B on Al's site next to C on N's site in wurtzite AlN (space group P63mc) (charge +2, spin 1/2, about Cs symmetry, nucleus: Al with 4 N at 1.88 to 1.93 Å, 4.97 Å from the atom with the most spin, mean of 2 alike) was studied in r2SCAN on HSE06 geometries (remark: the isotropic part lacks core polarization), where its ²⁷Al Fermi contact coupling A_iso equals 5.03 MHz and its ²⁷Al anisotropic hyperfine constant b (A∥ = a + 2b) equals 0.61 MHz.
Within hybrid DFT (HSE06), the Y-Mg pair (Y(Al)–Mg(Al)) in alpha-Al2O3 (charge +1, spin 1, about C1 symmetry, nucleus: Al with 6 O at 1.83 to 2.01 Å, 1.88 Å from the atom with the most spin) (remark: the isotropic part lacks core polarization) is found to have a ²⁷Al Fermi contact coupling A_iso of -12.8 MHz and a ²⁷Al anisotropic hyperfine constant b (A∥ = a + 2b) of 0.56 MHz.